[r²SCAN] InHfF5 in P21/c, monoclinic: valence-band separation Ev1 − Ev2 = 0.00 eV
[r²SCAN] Ni2Pt6Ga in C2/m, monoclinic (remark: metallic, and in good metals electrons carry most of the heat): ratio of bulk to shear moduli (K/G) = 2.88, longitudinal wave speed cL = 4.34 km s⁻¹, sound velocity vT (shear mode) = 2.11 km s⁻¹, average sound velocity = 2.37 km s⁻¹, Debye temperature θD = 291 K, amorphous limit of the lattice thermal conductivity = 0.81 W/mK